First-principles data

crystal, space group, case, functional, result
MoGeSi, No. 129, "(1 0 1)-oriented surface, film thickness 12.4 Å", DFT-r2SCAN, average nearest-neighbour interatomic distance 2.527 Å; slab thickness between the outermost nuclei 11.12 Å; shortest interatomic distance 2.427 Å
LaY₃S₆, No. 11, "(0 1 0)-oriented surface, film thickness 4.0 Å", DFT-HSE06, average nearest-neighbour interatomic distance 2.611 Å; slab thickness between the outermost nuclei 3.914 Å; shortest interatomic distance 2.562 Å
W₂P₃, No. 12, "(1 0 0)-oriented surface, film thickness 10.4 Å", DFT-r2SCAN, average nearest-neighbour interatomic distance 2.412 Å; slab thickness between the outermost nuclei 8.756 Å; shortest interatomic distance 2.251 Å
Ti₃AsSe₃, No. 176, "(101̄0)-oriented surface, film thickness 8.5 Å", DFT-r2SCAN, average nearest-neighbour interatomic distance 2.479 Å; slab thickness between the outermost nuclei 7.801 Å; shortest interatomic distance 2.397 Å
AlBiS₂, No. 166, "(112̄0)-oriented surface, film thickness 5.2 Å", DFT-r2SCAN, average nearest-neighbour interatomic distance 2.413 Å; slab thickness between the outermost nuclei 3.725 Å; shortest interatomic distance 2.248 Å
TiS2, C2/m, "sheet, 3 layers", r2SCAN+D3(BJ), average nearest-neighbour interatomic distance 2.416 Å; thickness between the outermost atoms 14.43 Å; mean spacing of neighbouring layers 5.808 Å
Sc₈Ta, No. 139, "(0 0 1)-oriented surface, film thickness 4.5 Å", DFT-r2SCAN, average nearest-neighbour interatomic distance 2.916 Å; slab thickness between the outermost nuclei 2.283 Å; shortest interatomic distance 2.832 Å
Pd2Bi, P-62m, "(10-10) surface, 13.3 Å film", DFT-r2SCAN, average nearest-neighbour interatomic distance 2.739 Å; slab thickness between the outermost nuclei 11.45 Å; shortest interatomic distance 2.674 Å
Fe₃Pt, No. 194, "(101̄0)-oriented surface, film thickness 11.2 Å", DFT-r2SCAN, average nearest-neighbour interatomic distance 2.534 Å; slab thickness between the outermost nuclei 9.796 Å; shortest interatomic distance 2.506 Å
SrMg₂P₂O₈, No. 147, "(101̄1)-oriented surface, film thickness 7.8 Å", DFT-HSE06, average nearest-neighbour interatomic distance 1.666 Å; slab thickness between the outermost nuclei 6.392 Å; shortest interatomic distance 1.511 Å
AgCu2, P-3m1, "(11-20) surface, 6.7 Å film", DFT-r2SCAN, average nearest-neighbour interatomic distance 2.492 Å; slab thickness between the outermost nuclei 5.732 Å; shortest interatomic distance 2.405 Å
V7Rh, I4/mmm, "(100) surface, 10.4 Å film", DFT-r2SCAN, average nearest-neighbour interatomic distance 2.499 Å; slab thickness between the outermost nuclei 8.396 Å; shortest interatomic distance 2.427 Å
SrSc₄Zn₅, No. 123, "(1 1 0)-oriented surface, film thickness 7.2 Å", DFT-r2SCAN, average nearest-neighbour interatomic distance 2.870 Å; slab thickness between the outermost nuclei 6.286 Å; shortest interatomic distance 2.776 Å
Ta₃Nb₂VC₆, No. 12, "(0 1 0)-oriented surface, film thickness 4.7 Å", DFT-r2SCAN, average nearest-neighbour interatomic distance 2.145 Å; slab thickness between the outermost nuclei 3.107 Å; shortest interatomic distance 2.100 Å
Sc₂CF₂, No. 166, "sheet, layer number N = 1", HSE06+D3, average nearest-neighbour interatomic distance 2.213 Å; thickness between the outermost atoms 4.790 Å; unit-cell parameter a 3.262 Å
Mg₆Pd₂Cu, No. 164, "(112̄0)-oriented surface, film thickness 6.9 Å", DFT-r2SCAN, average nearest-neighbour interatomic distance 2.647 Å; slab thickness between the outermost nuclei 5.271 Å; shortest interatomic distance 2.539 Å
AgZnAsO4, I-4, "(100) surface, 12.4 Å film", DFT-r2SCAN, average nearest-neighbour interatomic distance 1.802 Å; slab thickness between the outermost nuclei 11.92 Å; shortest interatomic distance 1.660 Å
Hf3Si2, P4/mbm, "(101) surface, 9.6 Å film", DFT-r2SCAN, average nearest-neighbour interatomic distance 2.602 Å; slab thickness between the outermost nuclei 8.799 Å; shortest interatomic distance 2.415 Å
Ti3W, Cmcm, "(001) surface, 6.6 Å film", DFT-r2SCAN, average nearest-neighbour interatomic distance 2.628 Å; slab thickness between the outermost nuclei 4.309 Å; shortest interatomic distance 2.575 Å
Sc3TaNb2C6, C2/m, "(010) surface, 9.5 Å film", DFT-r2SCAN, average nearest-neighbour interatomic distance 2.124 Å; slab thickness between the outermost nuclei 7.944 Å; shortest interatomic distance 2.040 Å
CoNiCu₄, No. 166, "(112̄0)-oriented surface, film thickness 3.8 Å", DFT-PBEsol, average nearest-neighbour interatomic distance 2.349 Å; slab thickness between the outermost nuclei 2.314 Å; shortest interatomic distance 2.346 Å
MgScS₂, No. 166, "(112̄0)-oriented surface, film thickness 9.0 Å", DFT-r2SCAN, average nearest-neighbour interatomic distance 2.529 Å; slab thickness between the outermost nuclei 7.332 Å; shortest interatomic distance 2.487 Å
SrPdZnGe₂, No. 119, "(1 0 0)-oriented surface, film thickness 8.5 Å", DFT-r2SCAN, average nearest-neighbour interatomic distance 2.639 Å; slab thickness between the outermost nuclei 6.898 Å; shortest interatomic distance 2.480 Å
Ag₃Al₅, No. 123, "(1 1 0)-oriented surface, film thickness 8.1 Å", DFT-r2SCAN, average nearest-neighbour interatomic distance 2.801 Å; slab thickness between the outermost nuclei 6.026 Å; shortest interatomic distance 2.783 Å